Simulation summary

Calculations on HfTaMn (space group Imma) with r2SCAN yield a magnitude of C<sub>Q</sub>(Ta) of 551 MHz, a highest Ta NQR frequency of 107 MHz, an electric field gradient V<sub>zz</sub> at Mn of -1.92 ×10²¹ V/m², an electric field gradient asymmetry η at the manganese nucleus of 0.52, a magnitude of C<sub>Q</sub>(Mn) of 15.3 MHz and a highest Mn NQR frequency of 4.38 MHz.
Calculations on Ba<sub>4</sub>Sn<sub>5</sub>Ge<sub>2</sub> (space group P2/m) with r2SCAN yield a maximum ρλ over the transport axes of 36.8 ×10⁻¹⁶ Ω m².